Simulation summary

Na₂AgCuF₆ (sodium silver copper fluoride) in P2₁/c, no. 14
functional: r²SCAN
nearest neighbours (Cu–F): 1.91 Å
nearest neighbours (Ag–F): 2.23 Å
nearest neighbours (Na–F): 2.28 Å

Ti₃GaC (titanium gallium carbide) in Pmmn, no. 59
functional: r²SCAN
resistivity times mean free path along worst axis: 38.3 ×10⁻¹⁶ Ω m²

Cs₂HoLuS₄ (cesium holmium lutetium sulfide) in P3̄m1, no. 164
functional: r2SCAN+rVV10
distance to the next valence band: 0.00 eV

intermetallic Sc₂MgCo₉ in R3̄m, no. 166
functional: r²SCAN
plasma frequency: 3.54 eV
rms Fermi velocity: 2.81 ×10⁵ m/s
resistivity times mean free path: 15.3 ×10⁻¹⁶ Ω m²
lowest plasma frequency: 3.37 eV
highest plasma frequency: 3.62 eV
resistivity times mean free path along best axis: 14.1 ×10⁻¹⁶ Ω m²

Ba3Lu2O5S in P4/mmm
functional: r²SCAN
electrons per atom (filled shells, Ba 5p): 5.9
band centre from the valence band top (filled shells, Ba 5p): -11.86 eV
electrons per atom (filled shells, Lu 5d): 1.4
band centre from the valence band top (filled shells, Lu 5d): -2.78 eV
electrons per atom (filled shells, Lu 4f): 14
band centre from the valence band top (filled shells, Lu 4f): -2.06 eV

intermetallic CaPt₂Zn₄ in P4₂/mnm, no. 136
functional: r²SCAN
interband ε2 (3 eV): 11
interband ε2 (5 eV): 5.1

RbLiHgSe₂ (rubidium lithium mercury selenide) in I4̄m2, no. 119
functional: r2SCAN+rVV10
quadrupole coupling size (Li): 0.038 MHz
highest NQR line (Li): 0.019 MHz
field gradient Vzz (Se): -20.7 ×10²¹ V/m²
field gradient's asymmetry (Se): 0.65

Fr₂HgF₆ (francium mercury fluoride) in Fm3̄m, no. 225
functional: r²SCAN
sizes of spin moments (with spin-orbit coupling, Hg): 0.57 μB
sizes of spin moments (with spin-orbit coupling, F): 0.23 μB

intermetallic Ba₂Cu₃Au in Fmmm, no. 69
functional: r²SCAN
bulk modulus: 47 GPa

MgFe₃Cr₈O₁₆ (magnesium iron chromium oxide) in P4̄m2, no. 115
functional: r2SCAN+U
bulk over shear modulus: 2.73
longitudinal sound speed: 7.65 km/s
transverse sound speed: 3.79 km/s
mean sound speed: 4.26 km/s
Debye temperature: 578 K
minimum lattice thermal conductivity: 1.8 W/(m K)

intermetallic Cr₅Os in P4/mmm, no. 123
functional: r²SCAN
site moments (Os): -0.38 μB

Ca₂TeSe in P4/mmm, no. 123
functional: r2SCAN+rVV10
electron density of states mass: 0.59 m_e
effective density of conduction states at 300 K: 1.1e+19 per cm³
distance to the next conduction band: 0.00 eV
hole mass: 0.63 m_e
hole density of states mass: 1.0 m_e
effective density of valence states at 300 K: 2.5e+19 per cm³

Ag₆Te₂Se in C2/c, no. 15
functional: r2SCAN+rVV10
states at the Fermi level: 0.016 per eV per atom

Y₄RuGe₈ (yttrium ruthenium germanide) in Pmm2, no. 25
functional: r²SCAN
electrons per atom (filled shells, Y 4d): 2.1
band centre from the Fermi level (filled shells, Y 4d): -2.45 eV
electrons per atom (filled shells, Ru 4d): 7.5
band centre from the Fermi level (filled shells, Ru 4d): -2.57 eV
electrons per atom (filled shells, Ge 4s): 1.4
band centre from the Fermi level (filled shells, Ge 4s): -8.41 eV

BaP₃ (barium phosphide) in C2/m, no. 12
functional: r²SCAN
elastic constant (C11): 96.1 GPa
elastic constant (C12): 33.5 GPa
elastic constant (C13): 35.6 GPa
elastic constant (C22): 89.8 GPa
elastic constant (C23): 23.4 GPa
elastic constant (C33): 59.7 GPa

BaUHfS₆ (barium uranium hafnium sulfide) in P3̄1c, no. 163
functional: r2SCAN+rVV10
hole mass (in the ab plane): 1.3 m_e
hole mass (along c): 2.5 m_e